First-principles data

Tl3LaY2Te6 (space group C2/m) by r2SCAN+rVV10 shifted to the HSE06 gap => computed onset above band gap 1.31 eV, onset of direct absorption at 10 per μm 2.95 eV, direct absorption at 589 nm 0.020 per μm, efficiency of an ideal solar cell 0.5 μm thick by direct absorption 5.5 %